Computed values

Ag5 Li3 (P4/mmm, No. 123) was studied in r2SCAN, where its density of electronic states g(E) within roughly 0.2 eV on either side of the Fermi level equals 0.321 states/eV per atom. Au4 Ca1 P2 (R$\bar{3}$m, No. 166) was studied in PET-MAD-S 1.6 (machine-learned potential), where its bulk modulus B$_0$ equals 83 GPa. C$_{16}$H$_{30}$Si$_2$ (P$\bar{1}$, No. 2) (external pressure of 0.5 GPa) was studied in rVV10, where its computed energy gap equals 3.54 eV. SrGeSb2O8 (C2/m) was studied in MACE-MPA-0 (machine-learned potential), where its bulk modulus B$_0$ equals 50 GPa. As1 Ba2 Bi1 O2 Te3 (Cm, No. 8) was studied in r2SCAN, where its ΔH$_f$ equals -1.52 eV/atom. Mn1 Sn1 Zn4 (R3m, No. 160) was studied in BEEF-vdW, where its computed energy gap equals 0.00 eV. Ag2 Ba1 Mn1 S4 (I222, No. 23) was studied in MACE-MPA-0 (machine-learned potential) (remark: doubtful: it relaxed to a cell whose proportions differ from the given one's by over 8%), where its mean atomic volume equals 23.6 Å^3/atom. Co2 Hf2 In1 Ir2 Zn1 (P$\bar{4}$m2, No. 115) was studied in PET-OMat-S (machine-learned potential), where its mean atomic volume equals 15.9 Å^3/atom. C6 Cr1 Si4 W1 (P3m1, No. 156) (+2.4% equibiaxial strain in (0001), other strain components zero) was studied in PBEsol+DMFT, where its computed energy gap equals 0.00 eV. Within LDA, C1 Ge1 Sn8 (Cm, No. 8) is found to have a computed energy gap of 0.00 eV. Hg1 K2 Si1 Te4 (I$\bar{4}$2m, No. 121) (under uniaxial strain of -0.75% in the [001] direction) was studied in HSE06, where its electron effective mass m* equals 0.33 m_e. Mn3 P1 (I$\bar{4}$, No. 82) (under uniaxial strain of +1.6% in the [001] direction) was studied in PBEsol (remark: doubtful), where its magnetic moment equals 0.17 Bohr magnetons per atom. Within r2SCAN+rVV10, ordered Bi$_2$Se$_{0.5}$S$_{0.5}$ (P$\bar{3}$m1, No. 164) is found to have an a-axis lattice constant of 4.169 Å, a cell parameter along the c axis of 23.95 Å, a volumetric mass density of 8.726 g/cm^3 and a mean nearest-neighbour distance of 2.973 Å. Within HSE06, Hf1 O5 Pb1 Si1 (C2/c, No. 15) ((100) biaxial strain, ε = -1.5%) is found to have a computed min. direct gap of 4.857 eV and a hole conductivity effective mass (directional harmonic mean) of 1.016 m_e. Mg4 Sr1 Y3 (P4/mmm, No. 123) (lattice fixed to that of SrCa$_3$Mg$_4$) was studied in mBEEF, where its computed energy gap equals 0.00 eV. Within MACE-MPA-0 (machine-learned potential), Mo1 Ti1 V2 (Immm, No. 71) is found to have a G$_{Hill}$ of 34.79 GPa, an isotropic Young's modulus in the Voigt–Reuss–Hill (VRH) scheme of 97.46 GPa, a Poisson's ratio (Voigt–Reuss–Hill average) of 0.401, a polycrystalline longitudinal elastic wave velocity v$_l$ of 5.543 km/s, an aggregate shear-wave velocity V$_S$ of 2.256 km/s and a θ$_D$^el of 308.9 K.